Simulation summary

According to r2SCAN+rVV10, SnGeTe2 in Pnma (remark: has imaginary modes) has a most imaginary phonon frequency of -15 cm-1 and a highest phonon frequency of 186 cm-1.